Computed values

[PBEsol] TiC (space group Fm-3m), randomly placed H atoms on C sites, 12.0 defects per 100 lattice sites, i.e. 24% of the C sublattice: ρ_calc = 4.80 g/cc, ΔV/V_0 vs. the defect-free crystal with equal site count (uncertainty ≥ 0.5 percentage points) = -0.3 %
[LC-ωPBE-D3(BJ)/SMD//B3LYP-D4 with no outer waters] aqueous conversion of [VO(C2H3O2)(OH)2(H2O)] (distorted octahedral, singlet, ligand bound by 2 carboxyl O) to [VO2(C2H3O2)(H2O)] (trigonal bipyramidal, singlet, ligand bound by 2 carboxyl O), balanced by liquid water; ligand, in any protonation state: acetate (remark: not checked against measurements): standard Gibbs energy change at 25 °C = -3.4 kJ mol⁻¹
[scalar-relativistic r2SCAN] P–Te pair (neutral atoms, isolated), most stable electronic state found within the spin-unrestricted approach: net number of unpaired electrons at 1.3 Å = 1, net number of unpaired electrons at 1.4 Å = 1, net number of unpaired electrons at 1.5 Å = 1, net number of unpaired electrons at 1.6 Å = 1, net number of unpaired electrons at 1.8 Å = 1, net number of unpaired electrons at 2 Å = 1
[ωB97M-V/SMD//B3LYP-D4] transition state in the aqueous cleavage of the Si-Si bond of SiH(SiH3)2-SiH3 (a cluster model of silicon) by HF with HCl, 3 further explicit waters, etchant at 1 mol/L, its parts already together, direct path with no adduct; at this point: Si-F forms, Si-Si breaks and 2 H transfers: Si–Si(leaving group) Wiberg bond index = 0.43, charge of the central Si in Knizia's intrinsic atomic orbital scheme = 0.50 e, partial charge on the leaving silicon from intrinsic atomic orbital analysis = 0.01 e, Wiberg bond index of the forming Si–F bond = 0.39
[r2SCAN+rVV10] GaMe3 adsorbed on fluorinated monoclinic ZrO2(-111), with 18.0 F per nm², coverage 0.75 per nm², intact (remark: the surface is metastable, as it has a lower form; a bond of the surface opens): shortest C_ads–Zr_surf bond distance = 2.63 Å, shortest H_ads–Zr_surf bond distance = 2.26 Å, largest change in Ga-C bond length on adsorption = 0.113 Å
[HSE06] rhombohedral Sb2Te3 (space group R-3m), vanadium (V, which isn't a vacancy) on Sb's site (remark: this charge state isn't settled): d_NN(V–Te) at q = -1 = 2.88 Å, V displacement from the ideal lattice site, charge state -1 = 0.22 Å
[HSE06] monoclinic HfO2 (space group P2_1/c), As dopant on a Hf site (As_Hf), spin-polarized, total moment 0 μB at charge state +1 and 1 μB at charge state 0 (remark: one charge is never the lowest (negative U); such values missed their lab check): emission bandwidth at 0 K for electron capture by a center of charge +1 = 0.56 eV
[r2SCAN with half a core hole] amorphous In-Ga mixed oxide with a molar In-to-Ga ratio of 3:1, O atom (neighbours Ga at 1.83 Å (which has 4 O), Ga at 1.87 Å (4 O), In at 2.27 Å (6 O); 2.13 Å from the defect) at an O vacancy (charge +2; the missing O was bonded to 1 In and 2 Ga; nearest metals Ga at 2.0 Å, Ga at 2.1 Å, In at 2.2 Å, Ga at 3.2 Å and In at 3.2 Å), smeared by 1 eV, energy axis anchored to the peak position measured for ZnO (remark: such values missed their lab check; a learned potential made the glass): O K-edge onset energy (σ = 0.25 Mb) = 532.06 eV, center of gravity of the O K-edge absorption from 528 to 548 eV = 538.81 eV, E_peak (O K-edge XAS, peak 1 of 4) = 534.8 eV, absorption peak position E_peak at the O K edge (peak 2 of 4) = 536.2 eV, O K-edge photoabsorption peak location (no. 3 of 4) = 539.8 eV, location of the 4th of 4 maxima in the O K-edge absorption cross-section = 545.9 eV
[ωB97X-D3(BJ)] the transition state of the gas-phase oxidative addition Rh(acac) + SiH2Cl2 → Rh(SiH2Cl)(acac)Cl, singlet path, step 2 of 2; acac: acetylacetonate: magnitude of the imaginary vibrational frequency = 121 cm⁻¹, internuclear distance R(Rh–Cl) of the additional bond between the two reactant fragments = 2.47 Å, Rh-Cl MBO (additional reactant–reactant bond) = 0.43, total Hirshfeld charge of the reactant 1 fragment = 0.12 e
[ωB97X-D3(BJ)] gaseous YF2⁻, singlet, anion of: yttrium difluoride: harmonic frequency 1 of 3 (lowest to highest) = 113 cm⁻¹, harmonic frequency 2 of 3 (lowest to highest) = 524 cm⁻¹, harmonic frequency 3 of 3 (lowest to highest) = 532 cm⁻¹
[r2SCAN+rVV10] barium-doped tetragonal Hf0.5Zr0.5O2 (space group P42/nmc) with Ba on 3.12% of its cation sites and compensating vacancies on 1.56% of its O sites, +3% biaxial strain relative to the polar phase's (111) plane, lowest-energy orientation for this phase, one Zr16Hf15BaO63 SQS cell (remark: the tetragonal cell is distorted, and is tetragonal only on average): volume per cation site = 34.70 Å^3, average biaxial film stress σ_f (compressive negative) = 5.9 GPa
[r2SCAN+rVV10] Ce-substituted ZrO2 with the tetragonal P42/nmc structure and an Ce cation fraction of 12.5%, +2% biaxial strain relative to the polar phase's (111) plane, lowest-energy orientation for this phase, one Zr28Ce4O64 SQS cell (remark: the tetragonal cell is distorted, and is tetragonal only on average): mass density ρ = 6.100 g/cc, effective polar-mode frequency = 174 cm⁻¹
[HSE06] Ca5Ge3 (space group I4/mcm), cell and coordinates from the r²SCAN meta-GGA (remark: the structure isn't fully relaxed; its Fermi surface is small, so slight doping could change this greatly): G/A (ballistic) across (001) = 0.0374 ×10¹⁵ S/m², G/A (ballistic) across (100) = 0.0306 ×10¹⁵ S/m², G/A (ballistic) across (110) = 0.0312 ×10¹⁵ S/m², G/A (ballistic) across (101) = 0.0323 ×10¹⁵ S/m², G/A (ballistic) across (111) = 0.0319 ×10¹⁵ S/m²
[PBE0-D3(BJ)//ωB97X-D3(BJ)] gas-phase dissociative ionization e⁻ + IrCp(SMe2) → IrCp⁺ + Me2S + 2 e⁻ (remark: not checked against measurements; a ground state's spin is unsure): thermodynamic energy threshold E_thr at 0 K = 8.64 eV
[LAK on r2SCAN geometries] As-site-doped InAs (F-43m) with 5.6×10²⁰ C atoms per cm³ (3.12% of that sublattice), non-SOC calculation, ordered array of charge-neutral dopants, undoped r2SCAN+rVV10 cell parameters (remark: the same calculation in HSE06 missed its lab check): optical band gap widening of the undoped host with the same number of holes in the rigid-band model = 0.353 eV, conductivity effective mass of the undoped host with the same number of holes in the rigid-band model = 0.490 m0, unscreened plasmon energy of the undoped host at matched hole density in the rigid-band approximation (RBA) = 1.25 eV
[r2SCAN + T-matrix and Boltzmann transport] alpha-Al2O3 (space group R-3c), K dopant on an Al site (K_Al), q = -2, K relaxed off-site, no electron–phonon scattering, defect density 1e20 cm⁻³, isotropic average (remark: this method missed its lab check on dopants that give free carriers; the defect's scattering is probably a little low): reduction in lattice thermal conductivity at 300 K = 25 %, defect-induced thermal resistivity at 300 K = 8.6 m K/kW